Computed values

r2SCAN+rVV10 run on adsorbate-free Mo(110), surface Mo atom (bonded to 10 Mo, and to C of the adsorbate; level with the adsorbate-free surface's top heavy atom; one of 3 alike) beside the adsorbed product of the step AlMe3 → AlMe2* + Me*, areal coverage of 0.89 per square nanometer (remark: the product may have lower forms) finished: shortest Mo-Mo bond distance = 2.63 Å, d_max(Mo–Mo) = 3.20 Å, d(Mo–C_ads) = 2.43 Å